Computed values

* C7H7N3O6 (P-1): r2SCAN+rVV10 calculated band-gap energy 2.46 eV
* Ba2YScS5 (Cmc2_1): r2SCAN+rVV10 C44 31.2 GPa, C55 28.3 GPa, C66 33.4 GPa
* Li3TbBi2 (P-3m1): r2SCAN Fermi-level DOS projected onto Tb 5d orbitals (per eV per Tb atom) 0.088, Fermi-level DOS projected onto Bi 6s orbitals (per eV per Bi atom) 0.00, Fermi-level DOS projected onto Bi 6p orbitals (per eV per Bi atom) 0.011
* C2H8AuClN4S2 (C2/c): r2SCAN+rVV10 mean Au Bader volume 26.7 Å^3, mean C Bader volume 6.4 Å^3, mean N Bader volume 15.7 Å^3, mean H Bader volume 3.2 Å^3, mean S Bader volume 26.2 Å^3, mean Cl Bader volume 35.4 Å^3
* LaI2Cl (Cmcm): HSE06 calculated lowest direct bandgap 3.61 eV, bandgap calculated with spin–orbit coupling (SOC) 3.37 eV, calculated Eg^dir (with SOC) 3.41 eV
* keithconnite (Pd20Te7): r2SCAN (ρλ)_max (worst transport axis) 31.7 ×10⁻¹⁶ Ω m²
* La3Au3Zn8 (C2/m): r2SCAN Im ε_inter at ħω = 0.5 eV 94, Im ε_inter at ħω = 0.75 eV 60, Im ε_inter at ħω = 1 eV 46, Im ε_inter at ħω = 1.25 eV 34, Im ε_inter at ħω = 1.5 eV 27, Im ε_inter at ħω = 2 eV 21
* FeNi (Cm): r2SCAN mean Fe Bader volume 10.9 Å^3, mean Ni Bader volume 11.6 Å^3